Simulation summary

r2SCAN+D3(BJ) gives W3VS3Se5 (No. 156) a volume of 19.4 Å³/atom.

WC predicts that Ta2PdO6 (No. 65) (remark: doubtful: it includes the strain energy of another functional's geometry) has a formation energy from the elements of -2.27 eV atom⁻¹.